Simulation summary

## a free-standing (0001) film of 10 cation layers cut from wurtzite (P63mc) ZnO, 2×2 cell, with 2 × (F⁻ added on the positive face and H⁺ added on the negative face) per 36 Å² cell
r²SCAN+rVV10 results
remark: not checked against measurements
effective coordination number in cation layer 1 (counted from the polarization's positive face): 4.3
effective coordination number in cation layer 2 (counted from the polarization's positive face): 4.0
effective coordination number in cation layer 3 (counted from the polarization's positive face): 4.0
effective coordination number in cation layer 4 (counted from the polarization's positive face): 4.0
effective coordination number in cation layer 5 (counted from the polarization's positive face): 4.0
effective coordination number in cation layer 6 (counted from the polarization's positive face): 4.0